DFT results

Crystal & System & Method & Ce–O(phosphoryl) bond length [Å] & Shortest cerium–water bond length [Å] & Length of the longest cerium–water bond [Å] \\
\hline
[Ce(P$_2$O$_7$)(H$_2$O)$_6$]⁻ in aqueous solution & square antiprismatic, doublet, ligand bound by 2 phosphoryl O; ligand, in any protonation state: pyrophosphate & B3LYP-D4/C-PCM with no outer waters & 2.375 & 2.575 & 2.666 \\